First-principles data

formula; space group; theory; remark; excess enthalpy over a mechanical mixture of Fm-3m CaF2 and Fm-3m MgF2 [meV per atom]
tetragonal CaMgF4; P4/mmm; r²SCAN+D4; doubtful: it includes the strain energy of another functional's geometry; 51.99